Computed values

Compound; System; Method; Remark; Result
CCHCHCHCCHCHC on N-precovered Rh(111) (4.0 N/nm²); A = 1.01 nm²; r²SCAN+rVV10//rev-vdW-DF2; "the same calculation in rev-vdW-DF2 missed its lab check on clean surfaces; the layer rearranges into a higher form than its reference, and a lower one may exist; the slab's lower magnetic state isn't used"; "formation energy relative to CH4(g) and H2(g) 9.23 eV; change in adsorption energy relative to the clean surface (positive = weaker binding) 1.09 eV"
a-Al2O3/a-SiO2 interface with a nearby oxygen vacancy; 1.2 Å from interface 1 on the amorphous Al2O3 side, bonded to 3 Al atoms, EF at the valence-band top of amorphous Al2O3, relative to molecular O2; hybrid DFT (HSE06); "one site in one model; a nearby site is lower; a lower state of another sort isn't counted; includes a wider rearrangement of the stack; a lower structure may be missing; not checked against measurements"; ΔHf (q = +2) -0.68 eV
interstitial H2O (molecular or as 2 OH) in a-In-Ga-Zn-O with In:Ga:Zn = 1:4:1; at a site beside a void where it rests at charge 0 as two hydroxyls, with O bonded to In at 2.10 Å, In at 2.20 Å, and O bonded to Zn at 1.97 Å, In at 2.16 Å, Fermi level at the conduction band minimum, against water vapour; DFT (r2SCAN); "a learned potential made the glass; not checked against measurements, and a related check on crystals missed; without dispersion; one site in one model"; charged-state formation energy (q = 0) -1.18 eV
interstitial N2 molecule in 3:1:1 amorphous In-Ga-Zn oxide (ratio In:Ga:Zn); at a site next to a void, relaxing in charge state 0 to molecular N2 with one N not bonded to any metal and the other bonded to In at 2.59 Å, Fermi level at the CBM, relative to N2 gas; HSE06 (relaxed in HSE06); "a learned potential made the glass; not checked against measurements; without dispersion; one site in one model"; charged-state formation energy (q = 0) 1.70 eV